DFT results

formula, symmetry, theory, remark, result
tetragonal FePb2, "P42/mnm, No. 136", DFT-PBEsol, not the ground state, c13 10.16 GPa; c33 58.85 GPa; c44 35.48 GPa; highest spin magnetic moment among all atomic sites 1.302 μ_B; νH 0.118; polycrystalline longitudinal elastic wave velocity vl 2.688 km/s
tetragonal Mn4Fe3Ni, "P4/mmm, No. 123", DFT-PBEsol, -, c13 192.2 GPa; c33 255.8 GPa; c44 157.6 GPa; highest spin magnetic moment among all atomic sites 2.715 μ_B; νH 0.322; polycrystalline longitudinal elastic wave velocity vl 6.364 km/s
tetragonal LiHf2Ti, "P4/mmm, No. 123", DFT-PBEsol, -, c13 43.26 GPa; c33 56.53 GPa; c44 43.67 GPa; νH 0.238; polycrystalline longitudinal elastic wave velocity vl 3.462 km/s; S-wave velocity of the polycrystalline material 2.031 km/s
tetragonal TiNiGa, "I4mm, No. 107", DFT-PBEsol, -, c13 137.6 GPa; c33 202.7 GPa; c44 93.09 GPa; direction-averaged Drude plasma frequency 3.953 eV; unscreened plasma energy in the basal plane 3.699 eV; free-carrier plasma energy in the c direction 4.416 eV
CsSr2O6I, R-3, PBEsol+D3(BJ), -, c13 25.95 GPa; c33 90.12 GPa; c44 23.19 GPa; νH 0.316; polycrystalline longitudinal elastic wave velocity vl 4.240 km/s; S-wave velocity of the polycrystalline material 2.201 km/s
hexagonal RbAgTe, "P63/mmc, No. 194", GAM, -, c13 7.63 GPa; c33 22.32 GPa; c44 7.87 GPa; νH 0.254; polycrystalline longitudinal elastic wave velocity vl 2.675 km/s; S-wave velocity of the polycrystalline material 1.536 km/s
rhombohedral Hf4Pt3NiGe4, "R3m, No. 160", DFT-PBEsol, -, c13 106.2 GPa; c33 274.2 GPa; c44 64.24 GPa; νH 0.313; polycrystalline longitudinal elastic wave velocity vl 4.508 km/s; S-wave velocity of the polycrystalline material 2.350 km/s
MgLu2HfO6, R-3, HSEsol, -, c13 38.51 GPa; c33 136.3 GPa; c44 48.16 GPa; νH 0.241; polycrystalline longitudinal elastic wave velocity vl 5.036 km/s; S-wave velocity of the polycrystalline material 2.943 km/s
MoCu2, I4/mmm, DFT-PBEsol, -, c13 179.2 GPa; c33 234.6 GPa; c44 128.7 GPa; direction-averaged Drude plasma frequency 7.077 eV; unscreened plasma energy in the basal plane 7.910 eV; free-carrier plasma energy in the c direction 5.011 eV
tetragonal Hf2WNi, "P4/mmm, No. 123", DFT-PBEsol, -, c13 126.1 GPa; c33 238.2 GPa; c44 65.66 GPa; νH 0.344; polycrystalline longitudinal elastic wave velocity vl 4.113 km/s; S-wave velocity of the polycrystalline material 2.005 km/s
tetragonal BaSe2S, "P-421m, No. 113", HISS, -, c13 19.17 GPa; c33 55.93 GPa; c44 20.10 GPa; νH 0.259; polycrystalline longitudinal elastic wave velocity vl 3.498 km/s; S-wave velocity of the polycrystalline material 1.995 km/s
hexagonal NbAl, "P-6m2, No. 187", DFT-PBEsol, -, c13 77.58 GPa; c33 301.9 GPa; c44 85.07 GPa; νH 0.334; polycrystalline longitudinal elastic wave velocity vl 6.121 km/s; S-wave velocity of the polycrystalline material 3.059 km/s
tetragonal AgLu2AsSe2, "I-4m2, No. 119", optB88-vdW, -, c13 40.78 GPa; c33 33.07 GPa; c44 7.39 GPa; νH 0.441; polycrystalline longitudinal elastic wave velocity vl 2.418 km/s; S-wave velocity of the polycrystalline material 0.787 km/s
K2AlGaTe4, I-42m, BEEF-vdW, -, c13 8.03 GPa; c33 56.70 GPa; c44 10.72 GPa; νH 0.244; polycrystalline longitudinal elastic wave velocity vl 2.887 km/s; S-wave velocity of the polycrystalline material 1.679 km/s
hexagonal Na2LiSb, "P63/mmc, No. 194", DFT-PBEsol, -, c13 7.89 GPa; c33 49.46 GPa; c44 13.48 GPa; νH 0.200; polycrystalline longitudinal elastic wave velocity vl 4.061 km/s; S-wave velocity of the polycrystalline material 2.486 km/s
tetragonal Al2SiS, "I-42d, No. 122", DFT-PBEsol, -, c13 52.48 GPa; c33 103.0 GPa; c44 42.73 GPa; νH 0.293; polycrystalline longitudinal elastic wave velocity vl 7.168 km/s; S-wave velocity of the polycrystalline material 3.879 km/s
K2InH5, P4/mmm, HISS, -, c13 8.69 GPa; c33 60.12 GPa; c44 8.38 GPa; νH 0.257; polycrystalline longitudinal elastic wave velocity vl 3.664 km/s; S-wave velocity of the polycrystalline material 2.097 km/s
tetragonal CuAg, "I41/amd, No. 141", DFT-PBEsol, -, c13 121.7 GPa; c33 176.4 GPa; c44 53.82 GPa; direction-averaged Drude plasma frequency 9.056 eV; unscreened plasma energy in the basal plane 9.046 eV; free-carrier plasma energy in the c direction 9.076 eV
rhombohedral CaAg2Ga, "R-3m, No. 166", DFT-PBEsol, -, c13 28.91 GPa; c33 31.31 GPa; c44 21.93 GPa; direction-averaged Drude plasma frequency 6.279 eV; unscreened plasma energy in the basal plane 6.582 eV; free-carrier plasma energy in the c direction 5.625 eV
tetragonal AuCuAl2Te4, "I-42m, No. 121", DFT-PBEsol, -, c13 47.82 GPa; c33 74.95 GPa; c44 28.89 GPa; νH 0.333; polycrystalline longitudinal elastic wave velocity vl 3.761 km/s; S-wave velocity of the polycrystalline material 1.881 km/s
BaYS2F, P4/mmm, DFT-PBEsol, -, c13 20.50 GPa; c33 173.6 GPa; c44 22.41 GPa; νH 0.267; polycrystalline longitudinal elastic wave velocity vl 5.258 km/s; S-wave velocity of the polycrystalline material 2.964 km/s
rhombohedral CoPtH6, "R-3, No. 148", DFT-PBEsol, -, c13 50.75 GPa; c33 127.3 GPa; c44 19.90 GPa; highest spin magnetic moment among all atomic sites 0.664 μ_B; νH 0.341; polycrystalline longitudinal elastic wave velocity vl 3.535 km/s
tetragonal BaSiN2, "I-42d, No. 122", DFT-PBEsol, -, c13 114.3 GPa; c33 151.9 GPa; c44 40.42 GPa; νH 0.355; polycrystalline longitudinal elastic wave velocity vl 5.944 km/s; S-wave velocity of the polycrystalline material 2.818 km/s
tetragonal ZrVBi, "I4/mmm, No. 139", DFT-PBEsol, -, c13 69.62 GPa; c33 190.6 GPa; c44 12.83 GPa; highest spin magnetic moment among all atomic sites 0.495 μ_B; νH 0.342; polycrystalline longitudinal elastic wave velocity vl 3.667 km/s